ordered Mg0.5Zn0.5O (#26), S at the O position (S_{O}), an ordered alloy, on the 2a site with 2 Mg + 2 Zn neighbours at a mean 1.98 Å by DD-RSH-CAM -> distance between S and its nearest neighbor O in the +4 charge state 1.58 Å, displacement of S from the lattice site in charge state +4 1.67 Å, distance between S and its nearest neighbor O in the +2 charge state 1.68 Å, displacement of S from the lattice site in charge state +2 0.48 Å, distance between S and its nearest neighbor Zn in the 0 charge state 2.25 Å, displacement of S from the lattice site in charge state 0 0.02 Å